Computed values

We ran GGA-PBEsol on HgZn₃Se₂Te₂ (R3m) and found that its formation energy is -0.39 eV/atom.

We ran MS1 on silicon diselenide (I-42d) (remark: doubtful: it includes the strain energy of another functional's geometry) and found that its formation energy is -0.41 eV/atom. Experimentally, SiSe2 (phase not stated) has a formation enthalpy of -177.6 kJ/mol, or -0.6136 eV/atom (single crystal, 298.15 K, fluorine combustion calorimetry).